Simulation summary

crystal & case & method & remark & result \\
\hline
α-cristobalite SiO$_2$ (101) with silanol number α$_{OH}$ = 4.9 nm⁻² (single silanols) & C atom (in a molecule with no bond to the surface; bonded to 3 H and C; one of 6 alike) of intact adsorbed 2,2,6,6-tetramethyl-3,5-heptanedione (enol), 0.61 nm⁻² coverage & r²SCAN on r²SCAN+rVV10 geometries & - & Bader charge of C (ground state) -0.05 e; Bader charge of C (with the core hole, counting its charge) -1.11 e; adsorbate's gain of Bader electrons with the core hole (which overstates the charge transfer) 0.05; range of the initial-state C 1s shifts over the like atoms (highest less lowest) 0.41 eV \\
H_fcc/Ru(0001) at θ_H = 1 & C atom (bonded to H, C and N; one of 2 alike) of intact adsorbed 1,3-dimethylimidazol-2-ylidene, 0.99 nm⁻² coverage & r²SCAN on r²SCAN+rVV10 geometries & at best metastable, as a reacted form is lower & Bader charge of C (ground state) 0.39 e \\